Computed values

Formula & Case & Theory & Remark & Log10 of an upper bound on the rate constant in cm³ molecule⁻¹ s⁻¹ (100 °C, high-pressure limit) & Log10 of an upper bound on the rate constant in cm³ molecule⁻¹ s⁻¹ (200 °C, high-pressure limit) & Log10 of an upper bound on the rate constant in cm³ molecule⁻¹ s⁻¹ (300 °C, high-pressure limit) & Log10 of an upper bound on the rate constant in cm³ molecule⁻¹ s⁻¹ (400 °C, high-pressure limit) \\
\hline
the gas-phase oxidative addition Rh(Me-amd)(CO) + HCl → RhH(Me-amd)Cl(CO) & Me-amd: N,N'-dimethylacetamidinate & collision theory for hard spheres 5 Å across & not checked against measurements; no saddle was found, and the real rate may be far lower; may be far slower at low pressure & -9.4 & -9.4 & -9.3 & -9.3 \\
ligand-exchange pathway from MoO2Br2 + AlCl3 to MoO2BrCl + AlBrCl2 in the gas phase & - & collision-limit rate theory on PBE0-D3(BJ)//ωB97X-D3(BJ) & not checked against measurements; no saddle was found, and the real rate may be far lower & -9.9 & -9.8 & -9.7 & -9.7 \\
the gas-phase protolysis IrCl(CO)3 + N2H4 → Ir(NH2NH)(CO)3 + HCl & - & collision-limit rate theory on PW6B95-D3(BJ)//ωB97X-D3(BJ) & the same calculation in ωB97M-V missed its lab check on rates; no saddle was found, and the real rate may be far lower & -21.8 & -19.2 & -17.5 & -16.3 \\
gas-phase ligand-exchange reaction TaCl$_5$ + BH$_3$ → TaHCl$_4$ + BH$_2$Cl & - & collision-limit rate theory on PW6B95-D3(BJ)//ωB97X-D3(BJ) & not checked against measurements; no saddle was found, and the real rate may be far lower & -11.0 & -10.3 & -9.9 & -9.7 \\
gas-phase ligand-exchange reaction ZnCl$_2$ + Al(CH$_3$)$_3$ → Zn(CH$_3$)Cl + Al(CH$_3$)$_2$Cl & - & collision theory for hard spheres 5 Å across & not checked against measurements; no saddle was found, and the real rate may be far lower & -9.5 & -9.4 & -9.4 & -9.4 \\
gas-phase ligand-exchange reaction InCl$_3$ + AlI$_3$ → InCl$_2$I + AlClI$_2$ & - & collision theory for hard spheres 5 Å across & not checked against measurements; no saddle was found, and the real rate may be far lower; the pair may be trapped as a complex & -9.7 & -9.7 & -9.6 & -9.6 \\
insertion channel of the gas-phase SiH$_2$ + WOF$_4$ reaction leading to WO(SiH$_2$F)F$_3$ & - & collision theory for hard spheres 5 Å across & not checked against measurements; no saddle was found, and the real rate may be far lower; may be far slower at low pressure & -9.4 & -9.3 & -9.3 & -9.2 \\
the gas-phase protolysis AlH(CH3)2 + HCl → Al(CH3)2Cl + H2 & - & collision theory for hard spheres 5 Å across & not checked against measurements; no saddle was found, and the real rate may be far lower & -9.3 & -9.3 & -9.2 & -9.2 \\
gas-phase abstraction Pt(CH3)3Cp + OH → Pt(CH2)(CH3)2Cp + H2O & - & collision theory for hard spheres 5 Å across & not checked against measurements; no saddle was found, and the real rate may be far lower & -9.3 & -9.2 & -9.2 & -9.1 \\
gas-phase conversion of Al(CH$_3$)$_2$Cl to Al(CH$_3$)$_2$(OOH) via protonolysis by H$_2$O$_2$ with release of HCl & - & collision-limit rate theory on r²SCAN-D4//ωB97X-D3(BJ) & the same calculation in ωB97M-V missed its lab check on rates; no saddle was found, and the real rate may be far lower & -12.6 & -12.1 & -11.7 & -11.5 \\
gas-phase ligand exchange ScCp2Cl + AlH3 → ScHCp2 + AlH2Cl & - & collision-limit rate theory on PW6B95-D3(BJ)//ωB97X-D3(BJ) & not checked against measurements; no saddle was found, and the real rate may be far lower; the pair may be trapped as a complex & -16.7 & -14.9 & -13.8 & -13.0 \\
gas-phase ligand-exchange reaction ScBr$_3$ + BH$_3$ → ScHBr$_2$ + BH$_2$Br & - & collision-limit rate theory on PBE0-D3(BJ)//ωB97X-D3(BJ) & not checked against measurements; no saddle was found, and the real rate may be far lower; the pair may be trapped as a complex & -26.2 & -22.3 & -19.6 & -17.8 \\
the gas-phase ligand exchange ZnCl2 + SiH3N(CH3)2 → Zn(N(CH3)2)Cl + SiH3Cl & - & collision-limit rate theory on CCSD(T)//ωB97X-D3(BJ) & not checked against measurements; no saddle was found, and the real rate may be far lower & -18.8 & -16.7 & -15.4 & -14.5 \\
vapor-phase conversion of RhCl(CO)$_2$ to Rh(N(CH$_3$)$_2$)(CO)$_2$ by protonolysis with HN(CH$_3$)$_2$ (byproduct HCl) & - & collision-limit rate theory on r²SCAN-D4//ωB97X-D3(BJ) & the same calculation in ωB97M-V missed its lab check on rates; no saddle was found, and the real rate may be far lower; the pair may be trapped as a complex & -17.8 & -16.4 & -15.4 & -14.7 \\
gas-phase ligand-exchange reaction NbI$_5$ + BH$_3$ → NbHI$_4$ + BH$_2$I & - & collision-limit rate theory on r²SCAN-D4//ωB97X-D3(BJ) & not checked against measurements; no saddle was found, and the real rate may be far lower; one step's saddle wasn't found in DFT & -9.5 & -9.4 & -9.3 & -9.2 \\
gas-phase ligand exchange Ti(N(CH3)2)2Cl2 + AlH3 → TiH(N(CH3)2)Cl2 + AlH2(N(CH3)2) & - & collision-limit rate theory on PBE0-D3(BJ)//ωB97X-D3(BJ) & not checked against measurements; no saddle was found, and the real rate may be far lower; the pair may be trapped as a complex & -12.7 & -11.7 & -10.9 & -10.4 \\